First-principles data

TiNb (Cmmm), (100) surface plane, 9.7 Å film by LDA (remark: doubtful: it includes the strain energy of another functional's geometry) → surface energy 2.40 J/m^2
ScGe₂SbTe₅ (P3m1), neutral vacancy on the Te sublattice (next to 6 Ge), 36-atom cell, from the pure elements by rev-vdW-DF2 → formation energy 2.44 eV
NiCO₃ (R3̄c), N replacing O, 16.7% N by r²SCAN (remark: not the ground state; doubtful: the moment doesn't fit the electron count, so bands are partly filled on this k-mesh) → net magnetic moment of the simulation cell (spin only) 4.179 μ_B, highest spin moment of any atom 1.589 μ_B
GeSb₂Te₄ (R3̄m), Ga replacing Ge, 1 in 4 by GGA-PBEsol → cell length a 4.246 Å, lattice parameter c 38.70 Å, mean dopant–neighbour distance over the 6 closest atoms 2.904 Å, volume change per atom -0.337 %